DFT results

At the HSE06 level, Co2Hf3Si4 (C2/m) (remark: doubtful: it includes the strain energy of another functional's geometry) shows a formation energy from the elements of -0.67 eV per atom.
According to r2SCAN, Be replacing Ge in orthorhombic magnesium germanium nitride (site fraction 1/8) has a ΔE_sub of 2.96 eV.
According to AM05, Sr substituting for Ba (10-fold site) in Ba2V3O9 (P21) (1 in 4) has a computed widest DOS gap near the Fermi level EF of 1.890 eV and a computed electronic gap between occupied and empty levels of 0.030 eV.
At the GFN1-xTB (tight binding) level, CSiGe2 (Pmn2_1) shows a D(E) averaged from about 0.4 eV below to about 0.4 eV above EF of 0.076 states/eV per atom and an E_mix (ref. CSi3 and CGe3, both Pmmn) of -14.60 meV atom⁻¹.
At the PBEsol level, a (110)-oriented Ti2FeCoSb2 surface (I-42d) (film thickness 8.3 Å) shows a WF of 4.25 eV.
According to r2SCAN+D3(BJ)-ATM, Ta replacing Cd in wurtzite-stannite Cu2CdSiSe4 (site fraction 1/4) has a total spin moment ms of the cell of 1.072 μB and a highest spin moment of any atom of 0.696 μB.
According to WC, BaPtAuBiSb (P2_1/m) has a computed electronic band gap of 0.00 eV.
At the PET-OMAD-S (machine-learned potential) level, a (001)-oriented GaAl2PAs2 surface (Immm) (film thickness 11.3 Å) shows a specific surface energy of 0.78 J/m2.
At the r2SCAN level, Sc5IrIn4 (P4/mmm) shows an average volume per atom of 21.2 Å³ per atom.
According to PBEsol, SnGeSi4 (I-4m2) has a bulk elastic modulus of 77 GPa.
At the HSE03 level, TaWN2 (P3m1) shows a D(E) averaged from about 0.2 eV below to about 0.2 eV above EF of 0.494 states/eV per atom.
At the BEEF-vdW level, a (100)-oriented Cd5S2Se3 surface (Imm2) (film thickness 4.2 Å) shows an EA of 4.12 eV.
According to PBEsol, a neutral Cu-on-Si antisite in Ba3Cu3Si2 (R-3m) (32-atom cell, from the pure elements) has an E_f of 1.81 eV.
At the PBEsol level, a neutral O-site vacancy (next to 1 Ge and 2 Pd) in a sheet of Pd2GeO6 (27-atom simulation cell) (remark: doubtful) shows an EA of 6.38 eV.
According to vdW-DF2, a (100)-oriented SrSnS2 surface (P2_1/m) (film thickness 8.4 Å) has an ionization potential of 4.85 eV.
According to MS-B86bl, a (001)-oriented IrAl3 surface (Cmcm) (film thickness 12.7 Å) has a D(E) averaged from about 0.2 eV below to about 0.2 eV above EF of 0.372 states/eV per atom.